r2SCAN linear response run on VO2 (space group Pca21), transition: Curie finished: Curie-Weiss temperature from linear response = 559 K, energy width of the spin-wave dispersion from a linear-response (LR) calculation = 554 meV [experiment: VO2 (rutile, P42/mnm): Curie-Weiss temperature -720 K (magnetic susceptibility)]
r2SCAN+U run on orthorhombic WMoI2Br4 (space group No. 51) finished: max. atomic moment = 2.29 Bohr magnetons, saturation magnetization = 0.00 T, energy by which FM order is favored over the best competing order = -130 meV per magnetic atom
r2SCAN+U+rVV10 run on orthorhombic NiInCl3 (space group No. 62) finished: ρ_calc = 4.08 g/cm³, decomposition energy (negative if stable) = 109 meV/atom
HSE06 run on orthorhombic BaSrHf2O6 (space group No. 44) finished: formation energy = -3.45 eV atom⁻¹
PBEsol run on LuHf2TaO8 (space group Cmc21) finished: atomic volume = 11.4 Å³/atom
r2SCAN run on triclinic TlThF5 (space group No. 2) finished: atomic volume = 17.0 Å³/atom
r2SCAN run on rhombohedral Mn3MoO6 (space group No. 146) finished: calculated bandgap = 0.86 eV
r2SCAN run on rhombohedral Ra2PaSbO6 (space group No. 148) finished: ρ_calc = 8.52 g/cm³, decomposition energy (negative if stable) = 120 meV/atom, atomisation energy per atom = 5.76 eV atom⁻¹
PBE run on trigonal CaMn2As2 (space group No. 164) finished: atomic volume = 20.8 Å³/atom
r2SCAN+rVV10 run on Fr6Te2BrCl (space group P4mm) finished: formation energy = -1.52 eV atom⁻¹
r2SCAN run on orthorhombic CaYRu2O6 (space group No. 44) finished: ρ_calc = 6.13 g/cm³, decomposition energy (negative if stable) = 90 meV/atom, atomisation energy per atom = 5.79 eV atom⁻¹, DOS at EF = 0.32 per eV per atom
an optimally tuned hybrid (PBE-based, with a spin-orbit correction) run on As2O5 (space group P212121) finished: calculated direct–fundamental bandgap difference (optimally tuned hybrid functional) = 0.00 eV
r2SCAN+rVV10 run on trigonal BaNi2F6 (space group No. 162) finished: atomic volume = 14.9 Å³/atom
r2SCAN run on monoclinic Rb2Mn5O10 (space group No. 12) finished: max. atomic moment = 3.17 Bohr magnetons, saturation magnetization = 0.00 T, energy by which FM order is favored over the best competing order = -16 meV per magnetic atom
r2SCAN run on cubic GdScMg6 (space group No. 225) finished: atomic volume = 24.3 Å³/atom
r2SCAN run on rhombohedral Y12Co3Ni4 (space group No. 146) finished: ρ_calc = 5.48 g/cm³, decomposition energy (negative if stable) = 85 meV/atom, atomisation energy per atom = 4.45 eV atom⁻¹, DOS at EF = 0.88 per eV per atom
r2SCAN run on tetragonal RbCoS2 (space group No. 122) finished: formation energy = -0.79 eV atom⁻¹
r2SCAN run on trigonal Al2VS4 (space group No. 156) finished: net magnetization = 0.00 μB per atom
HSE06 run on monoclinic Li(NH3)Cl (monoamminelithium chloride) (space group No. 4) finished: calculated bandgap = 6.51 eV
r2SCAN+rVV10 run on orthorhombic K2SnBi (space group No. 57) finished: net magnetization = 0.00 μB per atom
r2SCAN run on monoclinic RbO3 (rubidium ozonide) (space group No. 4), species: O2, start: crystal (remark: the crystal is unstable) finished: decomposition energy per O2 released = -0.31 eV per molecule
PET-MAD, harmonic (on a structure that the potential relaxed and DFT didn't) run on Cs3KHgSe3 (space group P31c) finished: lowest Γ-point optical phonon frequency from a machine-learned potential (negative if imaginary) = -10 1/cm, ω_max(Γ) (MLIP, no LO-TO splitting) = 175 1/cm, phonon ω_min over cell-doubling q (ML potential, < 0 if imaginary) = 9 1/cm, imaginary soft-mode frequency from an ML potential (most negative value, 0 if none) = -10 1/cm, highest phonon wavenumber calculated with a machine-learning force field = 188 1/cm
HSE06 run on tetragonal Cs3Hf2F11 (space group No. 139) finished: calculated direct band gap = 9.10 eV
r2SCAN+U+rVV10 run on WCl3 (space group R-3c) finished: net magnetization = 0.00 μB per atom